An O atom (bonded to 3 Ga and 1 Zn; to 3 Ga without the defect; 2.63 Å from the defect) at interstitial H (charge -1; as H on metal; nearest metals Ga at 1.7 Å, In at 2.3 Å, Ga at 2.5 Å, Ga at 2.6 Å and Zn at 3.1 Å) in non-crystalline InGaZnO4 formed by cooling at 270 kelvin per picosecond was studied in r²SCAN (remark: such values missed their lab check; a learned potential made the glass; usually not the lowest form at this charge), where its ¹⁷O quadrupolar coupling constant C_Q equals 4.47 MHz and its asymmetry ηQ of the quadrupole coupling tensor equals 0.09.

the reaction Ru(EtCp)2* + H* → Ru(EtCp)* + EtCpH* on Ru(0001) precovered with 10.1 H per nm² (1.59 nm² cell, EtCpH: 1-ethylcyclopentadiene) was studied in harmonic transition-state theory on r²SCAN+rVV10//rev-vdW-DF2 (remark: the same calculation in rev-vdW-DF2 missed its lab check on clean surfaces' barriers; the search may have missed a lower arrangement of the layer; the path may rise further; only an estimate, as no saddle converged; may be too fast, as any rise to the separated fragments isn't counted), where its log10 of the forward rate constant in site⁻¹ s⁻¹ at 200 °C and unit coverages equals 1.2, its log10 of the forward rate constant in site⁻¹ s⁻¹ at 300 °C and unit coverages equals 3.3 and its log10 of the forward rate constant in site⁻¹ s⁻¹ at 400 °C and unit coverages equals 4.7.

the acid dissociation [Ga(CH3N5)(OH)(H2O)4]²⁺ ⇌ [Ga(CH3N5)(OH)2(H2O)3]⁺ + H⁺ in water (ligand, in any protonation state: 5-aminotetrazolate) was studied in PBE0-D3(BJ)/SMD//B3LYP-D4 with 12 explicit outer waters (remark: the same calculation in ωB97M-V/SMD missed its lab check; the method's mean absolute error on like measurements is 2.2 log units), where its acidity constant pK_a at 25 °C equals 4.6.

Zn on a lattice site next to Zn on a lattice site in silicon (charge -1, spin 1/2, about C2h symmetry, nucleus: Si with 3 Si at 2.33 to 2.36 Å and 1 Zn at 2.38 Å, with the most spin, mean of 4 alike) was studied in PBEsol on HSE06 geometries (remark: probably depends on the cell's size; the isotropic part lacks core polarization), where its A_iso(²⁹Si) equals -27.9 MHz and its anisotropic ²⁹Si hyperfine constant b (A∥ = a + 2b) equals -9.78 MHz.

Within r²SCAN on HSE06 geometries, N on O's site in rutile SnO2 [P42/mnm] (charge 0, spin 1/2, about C2v symmetry, nucleus: O with 3 Sn at 2.05 to 2.08 Å, 3.21 Å from the atom with the most spin, mean of 2 alike) is found to have a nuclear quadrupole coupling constant of ¹⁷O of 6.20 MHz and a net unpaired spin inside the atomic Voronoi polyhedron of -0.003 electrons.

the bcc Mo(110) / Zr-terminated CuAl2-type Zr2Si(110) junction (ordered bottom → top, 10:3 lateral supercell, strained ≤1.5%, close-packed directions in parallel) was studied in PBEsol (remark: the same calculation in r2SCAN missed its lab check; an idealized interface), where its work of adhesion between bottom Mo and top Zr2Si equals 4.36 J/m².

An O atom (bonded to 2 In, 1 Ga and 1 Zn; 3.15 Å from the defect) at interstitial H (charge -1; as H on metal; nearest metals In at 1.8 Å, In at 2.0 Å, In at 3.0 Å, Ga at 3.0 Å and Zn at 3.2 Å) in amorphous In-Ga-Zn oxide (In:Ga:Zn = 2:1:2) was studied in LAK on r²SCAN geometries (remark: such values missed their lab check; a learned potential made the glass; usually not the lowest form at this charge), where its ¹⁷O quadrupolar coupling constant C_Q equals -1.45 MHz.

Within transition-state theory on rev-vdW-DF2//r²SCAN+rVV10, H2 adsorbed on a full inhibitor layer of HCOOH (bound by HCOOH → CHO2* + ½ H2; 6.7 per nm²) on bare Cu(111) slab (surface cell area 1.48 nm², p = 10 Pa) (remark: r2SCAN+rVV10 missed its lab check on layers' densities and losses) is found to have a log₁₀ of the equilibrium fractional surface coverage of the undissociated molecule at 250 °C, reactions excluded of -8.1.

A Zn dopant on a Si site in α-quartz silica (net magnetization 0 μB (q = 0), 1 μB (q = -1)) was studied in HISS (remark: a lower electronic state was found; one vibration describes it poorly; such values missed their lab check), where its Huang–Rhys factor in charge state 0, starting from the geometry of charge state -1 equals 57, its effective phonon frequency ħΩ for charge state 0 in the 0/-1 configuration coordinate diagram equals 54 meV, its Huang–Rhys factor in charge state -1, starting from the geometry of charge state 0 equals 300 and its effective phonon frequency ħΩ for charge state -1 in the 0/-1 configuration coordinate diagram equals 18 meV.

Within LDA, P21/c ZrO2 with 12.5% of the cations replaced by Al and 6.25% by Mo (σ = 0, single SQS configuration, Zr26Al4Mo2O64) (remark: not checked against measurements) is found to have a shortest edge length of the pseudo-cubic unit cell of 5.037 Å, an intermediate pseudocubic lattice constant of 5.085 Å and a largest pseudocubic lattice parameter of 5.257 Å.

Within r²SCAN+rVV10, a T-phase (P42/nmc) ZrO2 (110) film with 6 layers of metal ions and vacuum on both sides (1 O removed from each face of the 26 Å² slab cell with 2 Cl added for each one, indexed using cell edges of 3.6, 3.6 and 5.2 Å) (remark: not checked against measurements; it may have no barrier to the lower form; only metastable) is found to have a surface energy σ (mean of both faces, relative to the crystal and free HCl and H2O at 0 K) of 1.2 J/m², an E − E_ref (ref.: bulk monoclinic P21/c with isolated HCl and H2O at 0 K) of 393.1 meV per cation, an oxygen-to-chlorine substitution energy of the bare film per O replaced by 2 Cl (reactant HCl, byproduct H2O, negative if favorable) of -1.535 eV, a relative energy (vs. this slab's lowest-energy structure found) of 50 meV per cation, a vacuum-level difference ΔE_vac between the two sides (absolute value) of 0.03 eV and an IE shift vs. bare film (from bulk Ev, avg. of both faces) of 0.92 eV.

the gas-phase reaction SiCl3(CH2CH2CH3) + cyclo[NHSiH2NHSiH2] → SiCl2(CH2CH2CH3)(cyclo[NSiH2NHSiH2]) + HCl (second reactant: a molecular model of a silazane ring of two Si; surface modeled: silicon nitride) was studied in PW6B95-D3(BJ)//ωB97X-D3(BJ) (remark: not checked against measurements; a structure keeps a stray imaginary mode; part of the path wasn't followed, so the barrier may be higher), where its enthalpy of the singlet transition state relative to the separated reactants at 298 K equals 43.4 kJ/mol.

One triplet O2 molecule in amorphous SiOCN containing 11 atomic percent hydrogen (modeled as Si40O40N18C10H14) (energetically preferred site in one glass model, centered 3.26 Å from the nearest atom of the unperturbed network, closest approach O–H at 2.99 Å) was studied in rev-vdW-DF2 on r²SCAN+rVV10 geometries (remark: not checked against measurements; the glass is a bond-switching model; the search can miss sites where the gas takes an electron or reacts), where its E(host + dissolved gas) − E(host) − E(free gas) equals -0.30 eV.

Within RPBE//r²SCAN+rVV10, the reaction aniline → NHPh* + H* (by N-H scission, with further changes of bonds) on bare C54-TiSi2(001) (1.57 nm² cell) (remark: r2SCAN+rVV10 missed its lab check on barriers; other bonds change too; the slab has a lower form) is found to have a TS energy relative to separated reactants of 0.90 eV.

Within optB88-vdW//r²SCAN+rVV10, butylamine adsorbed on amorphous Si3N4, surface groups: 4.3 NH2/nm² + 4.3 NH/nm² (1.16 nm² periodic slab model) (remark: not checked against measurements; one patch of a glass that a learned potential made; the slab has a lower form) is found to have a molecular ΔE_ads (negative for binding) of -0.95 eV.

the gas-phase reaction between TiCl4 and SiH3 yielding TiCl3 and SiH3Cl by abstraction was studied in CCSD(T)//ωB97X-D3(BJ) (remark: the same calculation in ωB97M-V missed its lab check on transition metals' reaction enthalpies), where its H(products) − H(reactants) at 298 K equals -80.9 kJ/mol.

F at an interstitial site next to F at an interstitial site in m-hafnium oxide (charge -2, atom: F with 3 Hf at 2.14 to 2.47 Å and 6 O at 2.25 to 2.60 Å, part of the defect) was studied in HSE06 ΔSCF on r²SCAN geometries (remark: such values missed their lab check, which had only other elements), where its F 1s core-level shift with respect to F_O in the +1 charge state equals -2.32 eV.

A P dopant on a N site in sinoite (disilicon dinitride oxide) (chemical potentials referenced to the elemental phases) was studied in r²SCAN with HSE06 band edges (remark: not converged with the cell's size; not checked against measurements), where its midgap formation energy equals 4.20 eV and its preferred defect charge q with the electron chemical potential at mid-gap equals 0.00 e.

Within LAK on r²SCAN geometries, an O atom (neighbours Ga at 1.82 Å (which has 3 O), Ga at 1.87 Å (4 O), Zn at 1.96 Å (4 O); 2.89 Å from the defect) at an O vacancy (charge +1; the missing O was bonded to 3 Ga; nearest metals Ga at 1.7 Å, Ga at 1.9 Å, Ga at 2.2 Å, Ga at 3.4 Å and Ga at 3.5 Å) in amorphous oxide with a metal composition of In:Ga:Zn = 1:3:2 (remark: a learned potential made the glass; this form is never the stable one in HSE06) is found to have a l = 0 component of the spin population in the atom's PAW augmentation sphere of 0.004 electrons and a p-orbital spin population in the atom's PAW sphere of 0.062 electrons.

An O atom (bonded to 2 In and 1 Ga at 1.82 to 2.22 Å) in amorphous In-Ga-Zn oxide (In:Ga:Zn = 3:2:1) (defect-free, quenched sample 2) was studied in r²SCAN (remark: such values missed their lab check; a learned potential made the glass), where its ¹⁷O quadrupolar coupling constant C_Q equals 4.59 MHz and its asymmetry ηQ of the quadrupole coupling tensor equals 0.10.

the gas-phase oxidative addition Rh(EtCp) + H2 → RhH2(EtCp) was studied in PBE0-D3(BJ)//ωB97X-D3(BJ) (remark: the same calculation in ωB97M-V missed its lab check on activation energies; DFT didn't confirm the whole path), where its ΔHTS (T = 298 K, triplet, step 2/2, rel. to separated reactants) equals -32.8 kJ/mol.

an isolated system of one neutral lithium atom and one neutral manganese atom (lowest electronic state found, classical scattering, repulsive part of the potential, vs. center-of-mass energy) was studied in scalar-relativistic CCSD(T) (remark: not checked against measurements; less sure, as one determinant describes the pair poorly), where its transport cross section at 100 eV equals 1.50 Å², its transport cross section at 300 eV equals 0.736 Å², its transport cross section at 1000 eV equals 0.297 Å² and its transport cross section at 3000 eV equals 0.111 Å².

Within rev-vdW-DF2, the reaction Rh(CH2CCH2)(CO)2* → Rh(CO)2* + CH2CCH2* on Si-terminated MnP-type RhSi(011) (axes b < a < c) (remark: this method puts whole depositions too far uphill) is found to have an energy of reaction with all species adsorbed separately of 0.08 eV.

the gas-phase dissociation Si(OMe)3(OEt) → Si(OMe)2(OEt) + OCH3 was studied in PBE0-D3(BJ)//ωB97X-D3(BJ) (remark: not checked against measurements), where its bond dissociation energy at 0 K equals 5.02 eV.